First-principles data

Within r²SCAN on r²SCAN+rVV10 geometries, a freestanding Hf0.5Zr0.5O2 membrane with (111) faces and 5 cation layers, derived from the monoclinic P21/c polymorph (clean (2×1) slab, Hf planes alternating with Zr planes) (remark: not checked against measurements) is found to have a surface energy (mean of both faces) of 1.41 J/m^2, an E − E(bulk monoclinic P21/c) of 431.2 meV per cation and a size of the vacuum-level shift from one face to the other of 0.01 eV. a free-standing (010) film of 6 cation layers cut from antipolar orthorhombic (Pbca) HfO2 (indexed on a 10.0 × 5.2 × 5.0 Å cell, bare) was studied in one-shot HSE06 on r²SCAN+rVV10 orbitals and geometries (remark: not checked against measurements), where its surface energy (mean of both faces) equals 1.76 J/m^2, its E − E(bulk monoclinic P21/c) equals 517.4 meV per cation and its bulk energy difference ΔE, parent phase minus monoclinic (P21/c) phase equals 56.9 meV per cation. a free-standing (100) film of 6 cation layers cut from rutile (P42/mnm) TiO2 (2×2 cell, with 3 HF taken up on each face per 54 Å² cell) was studied in LDA on r²SCAN+rVV10 geometries (remark: not checked against measurements), where its surface energy (mean of both faces, relative to the crystal and free HF at 0 K) equals -0.38 J/m^2 and its average adsorption energy E_ads per HF molecule, referenced to the clean slab (negative if favourable) equals -1.634 eV. Within r²SCAN+rVV10, a free-standing (001) film of 6 cation layers cut from monoclinic (P21/c) ZrO2 (with 1 × (O added as a peroxide) on each face per 27 Å² cell) (remark: not checked against measurements) is found to have a surface energy (mean of both faces, relative to the crystal and free O2 at 0 K) of 1.81 J/m^2, a total energy referenced to the bulk monoclinic (P21/c) crystal and isolated O2 molecules at T = 0 K of 506.5 meV per cation, an adsorption energy per O atom as peroxide, relative to the bare film and O2 (negative if favorable) of -0.020 eV, a size of the vacuum-level shift from one face to the other of 0.01 eV and an ionisation potential shift relative to the clean slab (measured from the bulk valence band maximum, averaged over the two faces) of -0.06 eV. Within r²SCAN on r²SCAN+rVV10 geometries, a theta-Al2O3 (100) slab model (space group C2/m, 8 cation layers, no substrate) (indices in the a, b, c = 11.8, 2.9, 5.6 Å setting, adsorbate-free) (remark: not checked against measurements) is found to have a surface energy (mean of both faces) of 0.80 J/m^2, an energy relative to the bulk α (corundum, R-3c) phase of 155.8 meV per cation, an energy of the crystal that it was cut from relative to the bulk α (corundum, R-3c) phase of 54.6 meV per cation and a size of the vacuum-level shift from one face to the other of 0.00 eV. rhodium silicide (010) (space group Pnma) (axes: 5.6 × 3.1 × 6.4 Å) was studied in optB88-vdW//rev-vdW-DF2 (remark: not checked against measurements), where its surface energy equals 1.86 J/m^2. Within HSE06 on r²SCAN+rVV10 geometries, an isolated AlN(110) slab of 6 cation planes built from the B1 (Fm-3m) phase (clean surface) (remark: not checked against measurements) is found to have a surface energy (mean of both faces) of 3.49 J/m^2, a formation energy E_f with respect to bulk wurtzite (P63mc) of 1147.5 meV per cation, an energy of the crystal that it was cut from relative to the bulk wurtzite (P63mc) phase of 313.3 meV per cation and a size of the vacuum-level shift from one face to the other of 0.01 eV.